SrLa2Sc2O7 (space group I4/mmm) / HSE06 / calculated Eg 4.94 eV
Hf3Sn (space group I4/mmm), interstitial P / r2SCAN / Eb of one added P atom 0.00 eV / relaxation volume of one P interstitial 22.7 Å^3 / change in total magnetic moment of the cell on adding one P atom 0.00 μB
MgZn3O4 (space group Pmn2_1) / the study of doping limits (r2SCAN, against HSE06's band edges) / p-type pinning level E_pin − E_VBM 0.21 eV / n-type doping limit below the conduction band minimum -1.44 eV
KSrNb2O6 (space group Fm-3m) / r2SCAN / volume per atom 12.9 Å³/atom
BaSrLuBiO6 (space group Pc) / r2SCAN+rVV10 / bulk modulus B0 136 GPa
Fe6AlSn (112) (space group P4/mmm) / r2SCAN (remark: perhaps lowered by a distortion) / γ_surf 1.66 J m-2
WNiP2 (space group P63/mmc), (10-14) surface / RPBE / RPBE-calculated oxygen adsorption energy ΔE_O* -0.59 eV / RPBE-calculated nitrogen adsorption energy ΔE_N* -0.43 eV / nitrogen adsorption energy minus oxygen adsorption energy calculated with the RPBE functional 0.158 eV
Hf7MoO16 (space group P1) / r2SCAN0 / volume per atom 11.3 Å³/atom
Ni4Sb3Te5 (10-11) (space group R3), no spin / r2SCAN+rVV10 / γ_surf 0.62 J m-2
Ti3Nb2MoB4 (space group Amm2) / RPBE (remark: +1.02 eV and +1.10 eV on other faces) / RPBE adsorption energy of H relative to that of OH 1.23 eV
La3Mn4Sn4 (011) (space group Immm) / RPBE / RPBE-calculated oxygen adsorption energy ΔE_O* -1.18 eV / RPBE-calculated nitrogen adsorption energy ΔE_N* 0.17 eV / nitrogen adsorption energy minus oxygen adsorption energy calculated with the RPBE functional 1.35 eV
ZrTi3N4 (space group Pm-3m) / r2SCAN / shear modulus of elasticity 183 GPa / Young's modulus E 452 GPa